First-principles data

We ran B3LYP-D4/C-PCM on TS2 of Br2-mediated oxidation of the Zn-S bond in the Zn(OH)(H2O)2-SH cluster (ZnS model) in aqueous solution (3 further explicit waters, etchant at 1 mol/L, multistep oxidation; at this point: Br-Br breaks and 2 H transfers) and found that its length of the Zn–S bond to the leaving group is 2.392 Å and its imag. freq. (abs. value) is 758 cm⁻¹.